First-principles data

| Crystal | Symmetry | Case | Method | Remark | net magnetization [Bohr magnetons per atom] |
|---|---|---|---|---|---|
| FeCuSi (iron copper silicide) | Cmcm | under 16 GPa pressure | r2SCAN | - | 0.0 |
| intermetallic FeNi12Ag3 | P4/mmm | - | HSE12s | doubtful: the cells may be in different spin or electronic states, so their differences needn't come from the stated change | 1.0 |
| U2PtC2 (uranium platinum carbide) | I4/mmm | - | MGGAC | - | 0.7 |
| intermetallic Fe6Co2PdNi | P4mm | - | r2SCAN | - | 2.2 |
| NpNi2Ge2 (neptunium nickel germanide) | I4/mmm | - | r2SCAN | not the ground state | 0.8 |
| VFeAs2 (vanadium iron arsenide) | Pmc2_1 | AFM ↑↓↑↓ | TM | - | 0.0 |
| intermetallic Ni8CuAu3 | P-6m2 | - | optPBE-vdW | - | 0.3 |
| UGeSe | I4/mmm | under uniaxial strain of +0.5% in the [001] direction | r2SCAN | - | 0.7 |